Simulation summary

Q: What does r2SCAN meta-GGA give for CuSi in Immm, No. 71?
A: The plasma energy ħω_p is 6.6 eV, the Fermi velocity v_F (rms) is 0.97 ×10⁶ m/s, the ħω_ln is 21 meV, the Allen–Dynes root-mean-square phonon frequency ω_2 is 28 meV, the EPC constant λ × second moment of the phonon energy ⟨ω²⟩ is 240 meV² and the phonon energy ħω where cumulative λ(ω) reaches λ/2 is 19 meV.

Task: estimate the r²SCAN+rVV10 result for CoS in C2/m (at 300 K).
Answer: median mean free path of heat-carrying phonons 30 nm, median phonon group velocity (heat-carrying modes) 2.7 km/s and τ_median of heat-conducting phonons 9.2 ps